1. ScPb2BiO6 in Fm-3m, #225: GGA-PBE effective mass of electrons 0.46 m0
2. wurtzite MgO in P63mc, at 4.5 GPa: SCAN effective mass of electrons 0.38 m0